Computed values

With scalar-relativistic PBE0, we obtain for an isolated pair of neutral Ne and Ba atoms (lowest electronic state found, relative to the separate atoms) (remark: not checked against measurements) an interaction energy (1.2 Å apart) of 41.37 eV, an interaction energy (1.3 Å apart) of 28.83 eV, an interaction energy (1.4 Å apart) of 20.33 eV, an interaction energy (1.5 Å apart) of 14.35 eV, an interaction energy (1.6 Å apart) of 10.07 eV and an interaction energy (1.8 Å apart) of 4.844 eV.
Calculations on a two-atom system of uncharged W and Hg in free space (lowest electronic state found, relative to the separate atoms) with scalar-relativistic PBE0 (remark: not checked against measurements) yield an interaction energy (0.45 Å apart) of 7783.8 eV, an interaction energy (0.5 Å apart) of 5441.5 eV, an interaction energy (0.6 Å apart) of 2782.2 eV, an interaction energy (0.7 Å apart) of 1539.6 eV, an interaction energy (0.8 Å apart) of 890.5 eV and an interaction energy (0.9 Å apart) of 532.5 eV.
Calculations on a two-atom system of uncharged S and La in free space (lowest electronic state found, relative to the separate atoms) with scalar-relativistic PBE0 (remark: not checked against measurements) yield an interaction energy (0.6 Å apart) of 904.0 eV, an interaction energy (0.7 Å apart) of 542.4 eV, an interaction energy (0.8 Å apart) of 349.1 eV, an interaction energy (0.9 Å apart) of 235.9 eV, an interaction energy (1 Å apart) of 160.2 eV and an interaction energy (1.1 Å apart) of 108.5 eV.
With scalar-relativistic LDA, we obtain for a two-atom system of uncharged Co and Os in free space (lowest electronic state found, relative to the separate atoms) (remark: not checked against measurements) an interaction energy (0.35 Å apart) of 7328.2 eV, an interaction energy (0.4 Å apart) of 4942.2 eV, an interaction energy (0.45 Å apart) of 3447.3 eV, an interaction energy (0.5 Å apart) of 2470.6 eV, an interaction energy (0.6 Å apart) of 1321.0 eV and an interaction energy (0.7 Å apart) of 713.0 eV.
Calculations on a two-atom system of uncharged Cd and Xe in free space (lowest electronic state found, relative to the separate atoms) with scalar-relativistic Hartree-Fock (remark: not checked against measurements) yield an interaction energy (0.8 Å apart) of 750.9 eV, an interaction energy (0.9 Å apart) of 483.3 eV, an interaction energy (1 Å apart) of 308.0 eV, an interaction energy (1.1 Å apart) of 198.3 eV, an interaction energy (1.2 Å apart) of 130.2 eV and an interaction energy (1.3 Å apart) of 87.53 eV.
With scalar-relativistic PBE0, we obtain for a system of two uncharged Rb atoms in free space (lowest electronic state found, relative to the separate atoms) (remark: not checked against measurements) an interaction energy (0.3 Å apart) of 8704.5 eV, an interaction energy (0.35 Å apart) of 5871.1 eV, an interaction energy (0.4 Å apart) of 4069.1 eV, an interaction energy (0.45 Å apart) of 2943.5 eV, an interaction energy (0.5 Å apart) of 2196.4 eV and an interaction energy (0.6 Å apart) of 1182.2 eV.
With scalar-relativistic MP2, we obtain for a two-atom system of uncharged Sr and Cs in free space (lowest electronic state found, relative to the separate atoms) (remark: not checked against measurements) an interaction energy (1 Å apart) of 278.6 eV, an interaction energy (1.1 Å apart) of 195.3 eV, an interaction energy (1.2 Å apart) of 139.2 eV, an interaction energy (1.3 Å apart) of 100.0 eV, an interaction energy (1.4 Å apart) of 72.70 eV and an interaction energy (1.5 Å apart) of 53.02 eV.
Calculations on a two-atom system of uncharged P and S in free space (lowest electronic state found, relative to the separate atoms) with scalar-relativistic PBE0 (remark: not checked against measurements) yield an interaction energy (1.5 Å apart) of 0.625 eV, an interaction energy (1.6 Å apart) of -2.143 eV and an interaction energy (1.8 Å apart) of -4.337 eV.
Calculations on a two-atom system of uncharged C and Tc in free space (lowest electronic state found, relative to the separate atoms) with scalar-relativistic ωB97M-V (remark: not checked against measurements) yield an interaction energy (0.15 Å apart) of 8533.3 eV, an interaction energy (0.2 Å apart) of 5020.6 eV, an interaction energy (0.25 Å apart) of 3216.3 eV, an interaction energy (0.3 Å apart) of 2119.8 eV, an interaction energy (0.35 Å apart) of 1440.2 eV and an interaction energy (0.4 Å apart) of 1009.8 eV.
Calculations on a two-atom system of uncharged Cl and Sn in free space (lowest electronic state found, relative to the separate atoms) with scalar-relativistic ωB97M-V (remark: not checked against measurements) yield an interaction energy (2 Å apart) of -2.519 eV and an interaction energy (2.2 Å apart) of -3.749 eV.
Calculations on an isolated pair of neutral Ga atoms (lowest electronic state found, relative to the separate atoms) with scalar-relativistic LDA (remark: not checked against measurements) yield an interaction energy (0.25 Å apart) of 9808.9 eV, an interaction energy (0.3 Å apart) of 6453.0 eV, an interaction energy (0.35 Å apart) of 4290.1 eV, an interaction energy (0.4 Å apart) of 2910.9 eV, an interaction energy (0.45 Å apart) of 2054.8 eV and an interaction energy (0.5 Å apart) of 1499.0 eV.
Calculations on a two-atom system of uncharged Al and In in free space (lowest electronic state found, relative to the separate atoms) with scalar-relativistic MP2 (remark: not checked against measurements) yield an interaction energy (0.2 Å apart) of 11316.5 eV, an interaction energy (0.25 Å apart) of 6961.9 eV, an interaction energy (0.3 Å apart) of 4617.4 eV, an interaction energy (0.35 Å apart) of 3219.1 eV, an interaction energy (0.4 Å apart) of 2277.2 eV and an interaction energy (0.45 Å apart) of 1634.5 eV.
With scalar-relativistic MP2, we obtain for an isolated pair of neutral Al and Sc atoms (lowest electronic state found, relative to the separate atoms) (remark: not checked against measurements) an interaction energy (1.6 Å apart) of 6.470 eV, an interaction energy (1.8 Å apart) of 3.043 eV, an interaction energy (2 Å apart) of 1.607 eV, an interaction energy (2.2 Å apart) of 0.312 eV and an interaction energy (2.4 Å apart) of -0.299 eV.
With scalar-relativistic ωB97M-V, we obtain for a two-atom system of uncharged Rb and Sn in free space (lowest electronic state found, relative to the separate atoms) (remark: not checked against measurements) an interaction energy (0.3 Å apart) of 10911.4 eV, an interaction energy (0.35 Å apart) of 7463.1 eV, an interaction energy (0.4 Å apart) of 5223.3 eV, an interaction energy (0.45 Å apart) of 3690.4 eV, an interaction energy (0.5 Å apart) of 2694.3 eV and an interaction energy (0.6 Å apart) of 1551.2 eV.
Calculations on a two-atom system of uncharged B and Xe in free space (lowest electronic state found, relative to the separate atoms) with scalar-relativistic LDA (remark: not checked against measurements) yield an interaction energy (1.6 Å apart) of 5.725 eV, an interaction energy (1.8 Å apart) of 2.431 eV, an interaction energy (2 Å apart) of 0.918 eV, an interaction energy (2.2 Å apart) of 0.213 eV, an interaction energy (2.4 Å apart) of -0.103 eV and an interaction energy (2.6 Å apart) of -0.224 eV.
With scalar-relativistic LDA, we obtain for a two-atom system of uncharged Nb and I in free space (lowest electronic state found, relative to the separate atoms) (remark: not checked against measurements) an interaction energy (1.4 Å apart) of 53.55 eV, an interaction energy (1.5 Å apart) of 34.81 eV, an interaction energy (1.6 Å apart) of 21.92 eV, an interaction energy (1.8 Å apart) of 7.212 eV, an interaction energy (2 Å apart) of 0.515 eV and an interaction energy (2.2 Å apart) of -2.624 eV.